Simulation summary

1. interstitial O in a-InGaZnO4 at a reduced density of 5.53 g/cm³, at a site where it rests at charge 0 as a peroxide ion, with O bonded to Zn at 2.06 Å, Ga at 2.23 Å, In at 2.43 Å, and O bonded to Zn at 2.03 Å, In at 2.19 Å: HSE (remark: a learned potential made the glass; not checked against measurements, and a related check on crystals missed; the RPA puts such levels lower in energy; one site in one model) (0/-2) thermodynamic transition level below the conduction band edge 0.91 eV